## Co2MnGe [Fm-3m], uniaxially strained by +0.8% along [111]
LAK results
density of states N(E) averaged over approximately E_F ± 0.2 eV: 0.367 states/eV per atom
mean Fermi speed: 5.183 10⁵ m/s
spin polarization near the Fermi level: 37.54 %
maximum local spin moment: 3.304 Bohr magnetons
experiment: unstrained Co2MnGe (Fm-3m): ordered moment = 3.61 μB (for Mn, spin moment, neutron scattering)